DFT results

At the dielectric-dependent PBE0 level, amorphous Ta0.9Si0.1O2.45 on 4H-SiC (remark: a learned potential made the glass) shows a theoretical Eg (insulator) of 5.79 eV.
According to dielectric-dependent PBE0, the a-Hf0.8In0.2O1.9/gallium nitride insulator-semiconductor interface (remark: a learned potential made the glass) has a theoretical Eg (insulator) of 4.98 eV.
At the dielectric-dependent PBE0 level, the a-Si0.5Ta0.5O1.93N0.21/4H-SiC insulator-semiconductor interface (remark: a learned potential made the glass) shows a theoretical Eg (insulator) of 6.15 eV.
At the dielectric-dependent PBE0 level, the a-Ca0.8Hf0.2O1.2/gallium nitride insulator-semiconductor interface (remark: a learned potential made the glass) shows a theoretical Eg (insulator) of 5.22 eV.
At the dielectric-dependent PBE0 level, the a-Ge0.5Nb0.5O1.37N0.59/4H-SiC insulator-semiconductor interface (remark: a learned potential made the glass) shows a theoretical Eg (insulator) of 3.86 eV.
At the dielectric-dependent PBE0 level, the a-Tb0.9Hf0.1O1.55/gallium nitride insulator-semiconductor interface (remark: a learned potential made the glass; 4f levels left out) shows a theoretical Eg (insulator) of 5.71 eV.
According to dielectric-dependent PBE0, the a-La2Sr2O5/4H-SiC insulator-semiconductor interface (remark: a learned potential made the glass) has a theoretical Eg (insulator) of 4.54 eV.
At the dielectric-dependent PBE0 level, the a-SiO0.8N0.8/4H-SiC insulator-semiconductor interface (remark: a learned potential made the glass) shows a theoretical Eg (insulator) of 6.43 eV.
According to dielectric-dependent PBE0, amorphous Ca0.6Zr0.4O1.4 on GaN (remark: a learned potential made the glass) has a theoretical Eg (insulator) of 5.79 eV.
At the dielectric-dependent PBE0 level, the a-Al0.5B0.5O0.6N0.6/gallium nitride insulator-semiconductor interface (remark: a learned potential made the glass) shows a theoretical Eg (insulator) of 5.81 eV.
At the dielectric-dependent PBE0 level, the a-Al0.9Sn0.1O1.13N0.28/gallium nitride insulator-semiconductor interface (remark: a learned potential made the glass) shows a theoretical Eg (insulator) of 4.73 eV.
According to dielectric-dependent PBE0, the a-Ga0.7Sc0.3O1.5/gallium nitride insulator-semiconductor interface (remark: a learned potential made the glass) has a theoretical Eg (insulator) of 5.14 eV.
According to dielectric-dependent PBE0, amorphous La0.8Zr0.2O1.6 on GaN (remark: a learned potential made the glass) has a theoretical Eg (insulator) of 5.47 eV.
At the dielectric-dependent PBE0 level, amorphous SrO on GaN (remark: a learned potential made the glass) shows a theoretical Eg (insulator) of 4.12 eV.
At the dielectric-dependent PBE0 level, the a-Hf0.6Mg0.4O1.6/4H-SiC insulator-semiconductor interface (remark: a learned potential made the glass) shows a theoretical Eg (insulator) of 6.24 eV.
At the dielectric-dependent PBE0 level, amorphous Al0.8Ga0.2O1.5 on 4H-SiC (remark: a learned potential made the glass) shows a theoretical Eg (insulator) of 6.60 eV.
At the dielectric-dependent PBE0 level, the a-Zr0.7Be0.3O1.7/4H-SiC insulator-semiconductor interface (remark: a learned potential made the glass) shows a theoretical Eg (insulator) of 5.86 eV.
At the dielectric-dependent PBE0 level, the a-Sr0.7Si0.3O1.3/gallium nitride insulator-semiconductor interface (remark: a learned potential made the glass) shows a theoretical Eg (insulator) of 5.76 eV.
At the dielectric-dependent PBE0 level, the a-Ca0.5La0.5O0.76N0.33/4H-SiC insulator-semiconductor interface (remark: a learned potential made the glass) shows a theoretical Eg (insulator) of 2.66 eV.
At the dielectric-dependent PBE0 level, amorphous Si0.7Hf0.3O1.71N0.19 on 4H-SiC (remark: a learned potential made the glass) shows a theoretical Eg (insulator) of 7.59 eV.
At the dielectric-dependent PBE0 level, amorphous Y0.8In0.2O1.5 on 4H-SiC (remark: a learned potential made the glass) shows a theoretical Eg (insulator) of 4.84 eV.
At the dielectric-dependent PBE0 level, the a-Al0.5Zn0.5O0.76N0.33/gallium nitride insulator-semiconductor interface (remark: a learned potential made the glass) shows a theoretical Eg (insulator) of 3.90 eV.
At the dielectric-dependent PBE0 level, the a-Sc0.9Sr0.1O1.45/gallium nitride insulator-semiconductor interface (remark: a learned potential made the glass) shows a theoretical Eg (insulator) of 5.91 eV.
At the dielectric-dependent PBE0 level, the a-La0.8Ti0.2O1.6/gallium nitride insulator-semiconductor interface (remark: a learned potential made the glass) shows a theoretical Eg (insulator) of 5.46 eV.
According to dielectric-dependent PBE0, the a-Al2Be2O5/gallium nitride insulator-semiconductor interface (remark: a learned potential made the glass) has a theoretical Eg (insulator) of 7.67 eV.
At the dielectric-dependent PBE0 level, the a-Al0.5Y0.5O1.29N0.14/4H-SiC insulator-semiconductor interface (remark: a learned potential made the glass) shows a theoretical Eg (insulator) of 5.48 eV.
At the dielectric-dependent PBE0 level, the a-Mg0.7Zr0.3O1.3/gallium nitride insulator-semiconductor interface (remark: a learned potential made the glass) shows a theoretical Eg (insulator) of 5.96 eV.
According to dielectric-dependent PBE0, amorphous La0.8B0.2O1.5 on 4H-SiC (remark: a learned potential made the glass) has a theoretical Eg (insulator) of 5.64 eV.
At the dielectric-dependent PBE0 level, the a-Al0.5La0.5O0.91N0.39/4H-SiC insulator-semiconductor interface (remark: a learned potential made the glass) shows a theoretical Eg (insulator) of 4.23 eV.
According to dielectric-dependent PBE0, the a-Ge0.7Si0.3O2/gallium nitride insulator-semiconductor interface (remark: a learned potential made the glass) has a theoretical Eg (insulator) of 7.45 eV.
At the dielectric-dependent PBE0 level, the a-Nd0.5Zn0.5O0.91N0.23/gallium nitride insulator-semiconductor interface (remark: a learned potential made the glass; 4f levels left out) shows a theoretical Eg (insulator) of 3.15 eV.
At the dielectric-dependent PBE0 level, amorphous Al0.8Mg0.2O0.85N0.37 on 4H-SiC (remark: a learned potential made the glass) shows a theoretical Eg (insulator) of 5.20 eV.